Calculated properties

## a Si dangling bond (backed by three N) with Sb in place of the Si near the interface of SiO2 on Si3N4, 2.0 Å into the amorphous Si3N4 from interface 1
HISS results
remark: one site in one model; shallow levels aren't counted; the defect moves or rebonds away from this site
stable charge with the Fermi level at the VBM of amorphous Si3N4: 0.00 e
stable charge with the Fermi level at the CBM of amorphous Si3N4: -2 e